Calculated properties

r²SCAN+rVV10 gives HfClF₃ (space group P2₁/m, monoclinic) a lowest optical phonon frequency of 59 cm^-1, a highest zone-centre phonon wavenumber with the longitudinal-optical (LO) correction of 560 cm^-1, a summed width of the hyperbolic frequency windows of 308 cm^-1 and a frequency of the softest polar mode of 89 cm^-1.